Computed values

| Formula | Space group | Case | Functional | Remark | ΔE_sub [eV] |
|---|---|---|---|---|---|
| corundum-type titanium sesquioxide | - | tin-for-titanium substitution (Sn_Ti), 1 in every 16 substituted | DFT-PBEsol | - | 5.3 |
| indium disilicate (In₂Si₂O₇) | Fd3̄m, no. 227 | gallium-for-indium substitution (Ga_In), 1 in every 8 substituted | DFT-HSE06 | doubtful: it includes the strain energy of another functional's geometry | -0.5 |
| iron disilicide (FeSi₂) | Cmce, no. 64 | tungsten-for-iron substitution (W_Fe) (site 2 of 2), 1 in every 8 substituted | DFT-PBEsol | - | 2.3 |
| Y₂CaSe₄ | P2/m, no. 10 | phosphorus-for-selenium substitution (P_Se) (5-fold site), 1 in every 16 substituted | vdW-DF-cx | doubtful: it includes the strain energy of another functional's geometry | 2.6 |
| SnPd₅Se | P4/mmm, no. 123 | lead-for-tin substitution (Pb_Sn), 1 in every 4 substituted | SevenNet-0 (machine-learned potential) | - | 0.9 |
| ordered Cs₂K₀.₅Li₀.₅FeF₆ | R3̄m, no. 166 | manganese-for-iron substitution (Mn_Fe), 1 in every 4 substituted | r2SCAN+rVV10 | doubtful: it includes the strain energy of another functional's geometry | -0.9 |
| BeRbI₃ | C2/m, no. 12 | tellurium-for-iodine substitution (Te_I) (3-fold site), 1 in every 18 substituted | DFT-PBEsol | - | 1.9 |
| Ga3Al2N4P | Cm | Sn substituting for Ga (next to 4 N), 1 in 9 | SOGGA | - | 2.3 |
| tribarium silicate (Ba₃SiO₅) | I4/mcm, no. 140 | rhodium-for-silicon substitution (Rh_Si), 1 in every 4 substituted | DFT-PBEsol | - | 9.0 |
| GeSi7C7Sn | P3m1 | In substituting for Si (site 4 of 7), 1 in 21 | AM05 | doubtful: it includes the strain energy of another functional's geometry | 0.4 |
| Al₃Pd₄La₂Si | P4̄m2, no. 115 | indium-for-palladium substitution (In_Pd) (site 2 of 3), 1 in every 16 substituted | DFT-HSE06 | - | 1.2 |
| Pt₂Nb | Immm, no. 71 | cadmium-for-niobium substitution (Cd_Nb), 1 in every 9 substituted | DFT-PBEsol | - | 2.4 |
| ordered Hf₀.₅Zr₀.₅As₀.₅P₀.₅ | P3̄m1, no. 164 | yttrium-for-hafnium substitution (Y_Hf), 1 in every 8 substituted | r2SCAN+SOC | doubtful: it includes the strain energy of another functional's geometry | -0.5 |
| hexagonal BN | - | Zn substitutional on B, 1 in 24 | rVV10 | - | 6.6 |
| h-yttrium indium oxide | - | tellurium-for-indium substitution (Te_In), 1 in every 6 substituted | DFT-r2SCAN | doubtful | 4.0 |
| Nb2W2S5Se3 | P1 | Cl substituting for Se (site 1 of 3), 1 in 6 | rVV10 | - | 0.2 |
| ordered Cs₁.₅Rb₀.₅CuP | Pm, no. 6 | silicon-for-phosphorus substitution (Si_P) (10-fold site), 1 in every 8 substituted | DFT (LDA) | doubtful: it includes the strain energy of another functional's geometry | 2.1 |
| InHf₃N₂ | P6₃/mmc, no. 194 | cadmium-for-indium substitution (Cd_In), 1 in every 6 substituted | PET-MAD-S 1.6 (machine-learned potential) | - | 0.5 |
| In₂Cu₂AgNi | P3m1, no. 156 | cadmium-for-silver substitution (Cd_Ag), 1 in every 6 substituted | r2SCAN+SOC | - | -0.1 |
| diiron boride (Fe₂B) | I4/mcm, no. 140 | molybdenum-for-iron substitution (Mo_Fe), 1 in every 16 substituted | DFT-PBEsol | - | 0.6 |
| InTl₂YBr₆ | R3, no. 146 | mercury-for-indium substitution (Hg_In), 1 in every 4 substituted | DFT-PBEsol | - | 1.3 |
| V₆GeSb | Pm3̄, no. 200 | zinc-for-germanium substitution (Zn_Ge), 1 in every 4 substituted | DFT-PBEsol | - | 2.0 |
| τ-MnAl | P4/mmm | Ge substituting for Mn, 1 in 16 | DFT-r2SCAN | - | 1.1 |
| ZnAl2Te4 | I-4 | Hg substituting for Al (site 2 of 2), 1 in 10 | PET-OMat-S+D3(BJ) (machine-learned potential) | - | 1.2 |
| hexagonal gallium(III) nitride | - | cobalt-for-gallium substitution (Co_Ga), 1 in every 18 substituted | r2SCAN+rVV10 | doubtful: the run may have ended in a false, metastable or unconverged electronic or spin state | 2.9 |
| keatite (silicon dioxide) | - | aluminum-for-silicon substitution (Al_Si) (site 1 of 2), 1 in every 12 substituted | revTPSS | doubtful: it includes the strain energy of another functional's geometry | 2.5 |
| In₄NAs₃ | P2₁, no. 4 | aluminum-for-indium substitution (Al_In) (site 2 of 4), 1 in every 16 substituted | PET-MAD-S 1.6 (machine-learned potential) | - | -0.6 |
| CrSc₂H₆ | Fm3̄m, no. 225 | manganese-for-chromium substitution (Mn_Cr), 1 in every 4 substituted | r2SCAN+rVV10 | - | -0.4 |
| TiV5 | C2/m | Zr substituting for Ti, 1 in 4 | DFT-PBEsol | - | 0.5 |
| Zn₃Hf₃N | Fd3̄m, no. 227 | antimony-for-hafnium substitution (Sb_Hf), 1 in every 12 substituted | r2SCAN+SOC | doubtful: it includes the strain energy of another functional's geometry | 2.9 |
| AlAgMg₂Te₄ | I4̄2m, no. 121 | titanium-for-aluminum substitution (Ti_Al), 1 in every 5 substituted | PET-OMat-S (machine-learned potential) | - | 0.4 |
| AlIn₂BP₄ | Amm2, no. 38 | gallium-for-aluminum substitution (Ga_Al), 1 in every 4 substituted | DFT (LDA) | doubtful: it includes the strain energy of another functional's geometry | 0.5 |